* rhombohedral Cu3 S3 Te1 V1 (No. 160), (0001) face, top layer V, then Te, from the bulk band edges: DFT-HSE06 ionization potential 4.34 eV
* cubic F3 N1 Sr3 (No. 221), (2 1 0) face, top layer SrN (out of Sr2NF), then SrF (out of SrF2) and Sr2NF, from the bulk band edges: DFT-r2SCAN ionization potential 2.14 eV
* RhAsO4 (I41md), (101) surface, ending in As over O, from the bulk band edges: DFT-r2SCAN ionization potential 5.18 eV
* monoclinic B2 Cu2 S3 Se1 (No. 5), (1 1 -1) face, top layer S, then B, from the bulk band edges: DFT-HSE06 ionization potential 5.75 eV
* hexagonal Mo1 S4 Se2 W2 (No. 187), (0001) face, top layer S, then W, S and Se, from the bulk band edges: r²SCAN+rVV10 ionization potential 5.35 eV
* orthorhombic O4 Ta1 W1 (No. 65), (0 1 0) face, top layer O, then TaWO2, from the bulk band edges: DFT-HSE06 ionization potential 4.38 eV
* orthorhombic Fe2 O1 S2 Sr1 (No. 59), (0 1 1) face, top layer FeS2, then Sr, from the bulk band edges: DFT-HSE06 ionization potential 5.11 eV
* α-YDS, (0 0 1) face, top layer O, then 2 O, from the bulk band edges: DFT-HSE06 ionization potential 7.38 eV